DFT (r2SCAN) run on RbVBr3 in P63/mmc finished: highest spin moment of any atom = 2.601 μ_B; vs lab value: ordered moment 1.5 μB (hexagonal, for V, extrapolated to 0 K)